Computed values

According to PBEsol ΔSCF on r2SCAN+rVV10 geometries, a Br atom (bonded to Si and Co of the surface; one of 2 alike) of reacted SiBr4 (split into Br2Si (on Co and Si) and 2 × Br (on Co and Si)) on clean Si-Co-Si trilayer-terminated CoSi2(111) (coverage 0.91 per nm²) (remark: its lab check passed, but had no case like this; other products may be lower) has a Br 3d5/2 binding energy (referenced to the Fermi level, calibrated to one measured line) of 69.01 eV.